WHf2MoSe8 (space group Pmm2) was studied in SCAN (remark: doubtful: it includes the strain energy of another functional's geometry), where its enthalpy of mixing ΔH_mix from the Pmm2 end members WMo3Se8 and WHf3Se8 equals 62.26 meV/atom.